Calculated properties

r2SCAN gives tetragonal Sn2Sc2Eu2O [I4/mmm] a per-atom electron population of the occupied Eu(5d) states of 1.5, an occupied Eu 5d band center relative to the Fermi level of -2.82 eV, a per-atom electron population of the occupied Eu(4f) states of 6.9, an occupied Eu 4f band center relative to the Fermi level of -0.41 eV, a per-atom electron population of the occupied Sc(3d) states of 1.6 and an occupied Sc 3d band center relative to the Fermi level of -2.69 eV.

r2SCAN+U gives monoclinic WMnSr2O6 [P21/c] a per-atom electron population of the occupied Mn(3d) states of 5.2, a VBM-referenced center of mass of the occupied Mn 3d partial DOS of -2.26 eV, a per-atom electron population of the occupied W(5d) states of 3.0, a VBM-referenced center of mass of the occupied W 5d partial DOS of -5.46 eV, a per-atom electron population of the occupied O(2p) states of 5.1 and a VBM-referenced center of mass of the occupied O 2p partial DOS of -3.49 eV.